We ran r²SCAN on B2BaS4 in P4/nbm, #125 and found that its crystallographic density Dx is 3.16 g/cm3, its signed distance to the hull of all other phases (positive above) is 30 meV atom⁻¹ and its atomization energy per atom is 4.87 eV per atom. We ran r²SCAN on HLi2 in R-3m, #166 and found that its net spin moment is 0.00 μB/atom.